According to HISS, YCo2Si2(100) surface [I4/mmm] (slab thickness = 11.5 Å) has a density of states within about 0.2 eV of the Fermi level of 0.335 states/eV per atom.